[r2SCAN+rVV10] GeH4 on clean MgO(100), associative (non-dissociative) adsorption at 0.71 nm⁻²: deformation energy of the surface = 0.00 eV, E(adsorbate in adsorbed geometry) − E(relaxed free adsorbate) = 0.00 eV, interaction energy of the deformed adsorbate and surface = -0.30 eV, ΔEc,nl on adsorption (nonlocal dispersion term) = -0.15 eV, zero-point vibrational energy difference upon adsorption = 0.04 eV, highest normal-mode wavenumber of the adsorbate in the harmonic approximation = 2164 cm-1
[r2SCAN+rVV10] hydroxylated α-Al2O3(0001) (15.3 bridging OH per nm²) with adsorbed AlI3, associative (non-dissociative) adsorption at 0.73 nm⁻²: deformation energy of the surface = 2.06 eV, E(adsorbate in adsorbed geometry) − E(relaxed free adsorbate) = 2.74 eV, interaction energy of the deformed adsorbate and surface = -7.82 eV, ΔEc,nl on adsorption (nonlocal dispersion term) = -0.60 eV, zero-point vibrational energy difference upon adsorption = 0.02 eV, highest normal-mode wavenumber of the adsorbate in the harmonic approximation = 475 cm-1
[r2SCAN+rVV10] TiF4 on hydroxylated α-quartz SiO2(0001) with 9.7 geminal (Q2) silanols per nm², associative (non-dissociative) adsorption at 0.70 nm⁻²: deformation energy of the surface = 0.79 eV, E(adsorbate in adsorbed geometry) − E(relaxed free adsorbate) = 0.90 eV, interaction energy of the deformed adsorbate and surface = -2.61 eV, ΔEc,nl on adsorption (nonlocal dispersion term) = -0.26 eV, zero-point vibrational energy difference upon adsorption = 0.03 eV, highest normal-mode wavenumber of the adsorbate in the harmonic approximation = 751 cm-1
[r2SCAN+rVV10] atomic oxygen on the bare GaSb(110) surface, coverage of 0.63 nm⁻²: deformation energy of the surface = 0.84 eV, interaction energy of the deformed adsorbate and surface = -5.54 eV, ΔEc,nl on adsorption (nonlocal dispersion term) = -0.06 eV, zero-point vibrational energy difference upon adsorption = 0.07 eV, highest normal-mode wavenumber of the adsorbate in the harmonic approximation = 717 cm-1
[r2SCAN+rVV10] HNEtMe adsorbed on bare Co(0001), associative (non-dissociative) adsorption at 1.19 nm⁻²: deformation energy of the surface = 0.16 eV, E(adsorbate in adsorbed geometry) − E(relaxed free adsorbate) = 0.09 eV, interaction energy of the deformed adsorbate and surface = -1.50 eV, ΔEc,nl on adsorption (nonlocal dispersion term) = -0.43 eV
[r2SCAN+rVV10] NH3 adsorbed on β-Si3N4(0001) with 6.0 OH and 6.0 NH per nm², coverage 0.67 per nm², intact (remark: the surface is metastable, as it has a lower form): deformation energy of the surface = 0.26 eV, E(adsorbate in adsorbed geometry) − E(relaxed free adsorbate) = 0.00 eV, interaction energy of the deformed adsorbate and surface = -0.93 eV, ΔEc,nl on adsorption (nonlocal dispersion term) = -0.10 eV, zero-point vibrational energy difference upon adsorption = 0.10 eV, highest normal-mode wavenumber of the adsorbate in the harmonic approximation = 3578 cm-1
[r2SCAN+rVV10] NH3 adsorbed on a diamond (111) slab with each outermost C capped by one H, associative (non-dissociative) adsorption at 1.14 nm⁻²: deformation energy of the surface = 0.00 eV, E(adsorbate in adsorbed geometry) − E(relaxed free adsorbate) = 0.00 eV, interaction energy of the deformed adsorbate and surface = -0.14 eV, ΔEc,nl on adsorption (nonlocal dispersion term) = -0.08 eV, zero-point vibrational energy difference upon adsorption = 0.02 eV, highest normal-mode wavenumber of the adsorbate in the harmonic approximation = 3582 cm-1
[r2SCAN+rVV10] EtSH adsorbed on hydroxylated bixbyite Y2O3(111), with 3.1 bridging OH per nm², associative (non-dissociative) adsorption at 0.52 nm⁻² (remark: at best metastable, as a reacted form is lower in r2SCAN+rVV10): deformation energy of the surface = 0.22 eV, E(adsorbate in adsorbed geometry) − E(relaxed free adsorbate) = 0.05 eV, interaction energy of the deformed adsorbate and surface = -1.11 eV, ΔEc,nl on adsorption (nonlocal dispersion term) = -0.27 eV